* amorphous SiO2 surface model (OH coverage = 4.1 nm⁻²), band of the Si-O stretch of OH bonded to Hf and Si (one mode per cell) at the reacting site before the step O-H* + O-HfCl3* → (O)2HfCl2* + HCl (earlier: HfCl4 binds at O-H and loses Cl as HCl), 1.5 nm² supercell: rev-vdW-DF2 (remark: one small patch, and a learned potential made the glass) average length of the stretching bonds 1.687 Å
* clean Si(111)-2×2 with adatoms, band of the symmetric B-H stretch of BH2 bonded to Si (one mode per cell) at the reacting site after the step BH3(g) → BH2* + H* (at an adatom and the nearest rest atom (bare Si and bare Si)), 1.5 nm² supercell: r2SCAN+rVV10 (remark: the product may have lower forms) average length of the stretching bonds 1.195 Å, longitudinal interatomic force constant (Cartesian IFC) of the bond 22.0 eV/Å²